formula & symmetry & system & functional & remark & result \\
\hline
CuCo & I41/amd & - & GGA-PBE & - & Drude ħω_p (c-axis component) 6.001 eV; bulk resistivity × MFP, directional mean 8.020 10⁻¹⁶ Ω m²; in-plane ρλ product 7.601 10⁻¹⁶ Ω m²; product of resistivity and electron mean free path along the c direction 9.016 10⁻¹⁶ Ω m² \\
Ni2CoRu & P-6m2 & - & GGA-PBEsol & - & Drude ħω_p (c-axis component) 4.746 eV; bulk resistivity × MFP, directional mean 5.944 10⁻¹⁶ Ω m²; in-plane ρλ product 5.420 10⁻¹⁶ Ω m²; product of resistivity and electron mean free path along the c direction 7.370 10⁻¹⁶ Ω m² \\
tetrataenite (NiFe) & - & - & GGA-PBE & - & Drude ħω_p (c-axis component) 6.162 eV; bulk resistivity × MFP, directional mean 7.227 10⁻¹⁶ Ω m²; in-plane ρλ product 6.861 10⁻¹⁶ Ω m²; product of resistivity and electron mean free path along the c direction 8.090 10⁻¹⁶ Ω m² \\
Cu3Co & R-3m & - & GGA-PBEsol & - & Drude ħω_p (c-axis component) 6.335 eV; bulk resistivity × MFP, directional mean 7.317 10⁻¹⁶ Ω m²; in-plane ρλ product 6.764 10⁻¹⁶ Ω m²; product of resistivity and electron mean free path along the c direction 8.750 10⁻¹⁶ Ω m² \\
1T-VS2 & P-3m1 & on the lattice of VSe2 & PBE+D3(BJ) & doubtful & Drude ħω_p (c-axis component) 0.911 eV; product of resistivity and electron mean free path along the c direction 166.1 10⁻¹⁶ Ω m² \\
CoFePd & I4mm & - & GGA-PBE & - & Drude ħω_p (c-axis component) 5.314 eV; bulk resistivity × MFP, directional mean 9.899 10⁻¹⁶ Ω m²; in-plane ρλ product 9.405 10⁻¹⁶ Ω m²; product of resistivity and electron mean free path along the c direction 11.06 10⁻¹⁶ Ω m² \\
AlCo3 & P-6m2 & - & GGA-PBE & - & Drude ħω_p (c-axis component) 4.495 eV; bulk resistivity × MFP, directional mean 9.635 10⁻¹⁶ Ω m²; in-plane ρλ product 7.949 10⁻¹⁶ Ω m²; product of resistivity and electron mean free path along the c direction 16.73 10⁻¹⁶ Ω m² \\
PdFe2Mn & P-6m2 & on the lattice of MnFe2Co & GGA-PBE & - & Drude ħω_p (c-axis component) 3.876 eV; bulk resistivity × MFP, directional mean 5.732 10⁻¹⁶ Ω m²; in-plane ρλ product 4.765 10⁻¹⁶ Ω m²; product of resistivity and electron mean free path along the c direction 9.645 10⁻¹⁶ Ω m² \\
CrC & P-6m2 & on the lattice of WC & GGA-PBEsol & - & Drude ħω_p (c-axis component) 3.791 eV; bulk resistivity × MFP, directional mean 15.71 10⁻¹⁶ Ω m²; in-plane ρλ product 19.06 10⁻¹⁶ Ω m²; product of resistivity and electron mean free path along the c direction 11.64 10⁻¹⁶ Ω m²; νH 0.050; isotropic aggregate VP 7.198 km s⁻¹ \\
L10 PtCo & P4/mmm & at 4.5 GPa & GGA-PBEsol & - & Drude ħω_p (c-axis component) 6.707 eV; bulk resistivity × MFP, directional mean 5.635 10⁻¹⁶ Ω m²; in-plane ρλ product 5.261 10⁻¹⁶ Ω m²; product of resistivity and electron mean free path along the c direction 6.570 10⁻¹⁶ Ω m² \\
FePd & R-3m & on the lattice of NiFe & GGA-PBEsol & - & Drude ħω_p (c-axis component) 6.450 eV; bulk resistivity × MFP, directional mean 5.320 10⁻¹⁶ Ω m²; in-plane ρλ product 4.718 10⁻¹⁶ Ω m²; product of resistivity and electron mean free path along the c direction 7.143 10⁻¹⁶ Ω m² \\
PdCo3 & P-6m2 & - & GGA-PBE & - & Drude ħω_p (c-axis component) 5.303 eV; bulk resistivity × MFP, directional mean 7.442 10⁻¹⁶ Ω m²; in-plane ρλ product 7.026 10⁻¹⁶ Ω m²; product of resistivity and electron mean free path along the c direction 8.443 10⁻¹⁶ Ω m² \\
CuNiCo2 & P-6m2 & - & GGA-PBE & - & Drude ħω_p (c-axis component) 5.398 eV; bulk resistivity × MFP, directional mean 7.114 10⁻¹⁶ Ω m²; in-plane ρλ product 6.253 10⁻¹⁶ Ω m²; product of resistivity and electron mean free path along the c direction 9.816 10⁻¹⁶ Ω m² \\
ordered VSe1.5Te0.5 & P3m1 & - & PBE+D3(BJ) & doubtful & Drude ħω_p (c-axis component) 1.289 eV; product of resistivity and electron mean free path along the c direction 94.53 10⁻¹⁶ Ω m² \\
NiCo2Mn & P4mm & - & GGA-PBE & - & Drude ħω_p (c-axis component) 3.681 eV; bulk resistivity × MFP, directional mean 7.305 10⁻¹⁶ Ω m²; in-plane ρλ product 6.183 10⁻¹⁶ Ω m²; product of resistivity and electron mean free path along the c direction 11.46 10⁻¹⁶ Ω m² \\
Co3Ru & P-6m2 & - & GGA-PBE & - & Drude ħω_p (c-axis component) 4.639 eV; bulk resistivity × MFP, directional mean 6.394 10⁻¹⁶ Ω m²; in-plane ρλ product 5.551 10⁻¹⁶ Ω m²; product of resistivity and electron mean free path along the c direction 9.184 10⁻¹⁶ Ω m² \\
PdCo2Fe & P4mm & - & GGA-PBE & - & Drude ħω_p (c-axis component) 5.268 eV; bulk resistivity × MFP, directional mean 7.812 10⁻¹⁶ Ω m²; in-plane ρλ product 6.489 10⁻¹⁶ Ω m²; product of resistivity and electron mean free path along the c direction 13.20 10⁻¹⁶ Ω m² \\